First-principles data

crystal	space group	case	theory	remark	transition level ε(0/-) measured from the VBM [eV]	transition level ε(0/-) measured down from the CBM [eV]
Na3Ag3W2O6F6	R-3	Nb on W's site	r2SCAN with HSE06 band edges	further charges may be stable	1.33	2.69